Computed values

According to hybrid DFT (HSE06), a H interstitial paired with Si replacing B (H_i–Si_B) in cubic BN (charge +1, spin 1/2, about C3v symmetry, nucleus: N with 4 B at 1.56 to 1.60 Å and 1 H at 1.79 Å, 1.79 Å from the atom with the most spin, mean of 3 alike) (remark: this charge is never the stable one) has a p contribution to the site's PAW-sphere spin magnetisation of 0.037 electrons.